Computed values

asymmetric Σ3 (771)/(113) tilt boundary about [1-10] in face-centred cubic iridium was studied in DFT (PBEsol) (remark: not checked against measurements), where its work of separation equals 5.52 J/m². fcc-Cu(111)/Si/fcc-Cu(111) with an interfacial Si areal density of 3 nm⁻² (layers from bottom to top, close-packed rows in parallel, the two leads related by a twin) was studied in DFT (PBEsol) (remark: the same calculation in r2SCAN missed its lab check; an idealized interface), where its work of separation (at the weakest cut) equals 3.07 J/m². Within RPBE, Ru (hcp) bicrystal with a (10-14) symmetric tilt boundary, rotation axis [1-210] (remark: not checked against measurements) is found to have a work of separation of 3.86 J/m². the bcc W Σ3[1-10](11-1)/(-1-15) ATGB was studied in DFT (r2SCAN) (remark: not checked against measurements), where its work of separation equals 6.51 J/m². the Σ17 (223)[1-10] symmetric tilt boundary of a rock-salt MgO bicrystal was studied in hybrid DFT (HSE06) (remark: not checked against measurements), where its work of separation equals 2.64 J/m². fcc-Rh(111)/C/fcc-Rh(111) with an interfacial C areal density of 3.6 nm⁻² (bottom-to-top order, close-packed directions parallel, both leads aligned) was studied in DFT (r2SCAN) (remark: this method missed its lab check; an idealized interface; it has moments that may be an artifact), where its work of separation (at the weakest cut) equals 4.09 J/m². Within RPBE, the Σ43 (335)[1-10] symmetric tilt grain boundary in CsCl-type IrAl (remark: not checked against measurements) is found to have a work of separation of 2.85 J/m². Within RPBE, the Σ79 (11 1 6)[11-2] symmetric tilt grain boundary in bcc Mo (remark: not checked against measurements) is found to have a work of separation of 3.77 J/m². Within DFT (PBEsol), the Σ5(670)/(9-20)[001] asymmetric tilt GB in fcc Al (remark: not checked against measurements) is found to have a work of separation of 1.79 J/m². the Σ57 (445)[1-10] symmetric tilt grain boundary in CsCl-type NiAl was studied in DFT (PBEsol) (remark: not checked against measurements; the cut leaves faces that lie above the crystal's plain ones), where its work of separation equals 3.86 J/m².